DFT results

CuGaTe2 (copper gallium ditelluride) [P3m1], (11-20) surface, 6.4 Å thick film
functional: DFT-PBEsol
ionization potential: 4.89 eV

RbBaBr3 [Pmmn], (100) surface, 12.2 Å film
functional: PBEsol+D3(BJ)
ionization potential: 4.96 eV

SrHN [I4mm], (110) surface, 15.9 Å thick film
functional: HLE17
ionization potential: 3.22 eV

La2NSeF [C2/m], (110) surface, 11.4 Å film
functional: vdW-DF3-opt1
ionization potential: 4.71 eV